Task: estimate the TASK result for Fe substituting for Zn (4-fold site) in Zn2TiO4 [P4322] (1 in 8).
Answer: calculated ε(lowest unoccupied) − ε(highest occupied) 0.257 eV

Q: What does r2SCAN meta-GGA give for P substituting for O (site 4 of 4) in SnAl4O7 [Pmn21] (1 in 28)?
A: The calculated ε(lowest unoccupied) − ε(highest occupied) is 1.581 eV.

Q: What does HSE06 hybrid DFT give for the Cr_i× defect in trigonal OsCrTlO6 [P312, No. 149] (simulation box of 27 atoms) (remark: doubtful: the moment doesn't fit the electron count, so bands are partly filled on this k-mesh)?
A: The calculated ε(lowest unoccupied) − ε(highest occupied) is 0.000 eV, the total spin magnetic moment of the cell is 8.75 Bohr magnetons and the highest spin magnetic moment among all atomic sites is 2.844 Bohr magnetons.

Task: estimate the HSE06+D3(BJ) result for the Nb_Zr defect in orthorhombic SnZrSe4 [Pmn2_1, No. 31] (1 in every 4 substituted).
Answer: calculated ε(lowest unoccupied) − ε(highest occupied) 0.000 eV

Task: estimate the HSE06 hybrid DFT result for Sb substituting for Sn in HgSnAs2 [I-42d] (1 in 8).
Answer: calculated ε(lowest unoccupied) − ε(highest occupied) 0.000 eV

Q: What does DFT-LDA give for P substituting for Se (site 4 of 4) in SnSSe [P3m1] (25% P)?
A: The calculated ε(lowest unoccupied) − ε(highest occupied) is 0.000 eV.

Q: What does GGA-PBEsol give for Po substituting for Te in AuCuTeSe3 [P21/m] (1 in 8)?
A: The calculated ε(lowest unoccupied) − ε(highest occupied) is 0.000 eV.

Task: estimate the HSE06 hybrid DFT result for the Ga_Sb× defect (site 2 of 7) in rhombohedral Al6GaSb7 [R3m, No. 160] (simulation box of 42 atoms).
Answer: calculated ε(lowest unoccupied) − ε(highest occupied) 0.000 eV

Q: What does SCAN give for C substituting for N (site 2 of 6) in ScAl2N3 [Cm] (16.7% C)?
A: The calculated ε(lowest unoccupied) − ε(highest occupied) is 0.000 eV.

Q: What does DD-PBE0 give for the V_Mg× defect in trigonal MgSr2S3 [P-3m1, No. 164] (simulation box of 24 atoms)?
A: The calculated ε(lowest unoccupied) − ε(highest occupied) is 0.000 eV, the total spin magnetic moment of the cell is 1.987 Bohr magnetons and the highest spin magnetic moment among all atomic sites is 0.192 Bohr magnetons.

Task: estimate the DFT-LDA result for Al substituting for Cd in MgCdHg2Te4 [R3m] (1 in 4).
Answer: calculated ε(lowest unoccupied) − ε(highest occupied) 0.000 eV

Q: What does GGA-PBEsol give for orthorhombic Mn3Rb2Se4 [Ibam, No. 72] (remark: not the ground state)?
A: The calculated ε(lowest unoccupied) − ε(highest occupied) is 0.141 eV and the calculated largest spacing between adjacent energy levels near the Fermi level is 0.414 eV.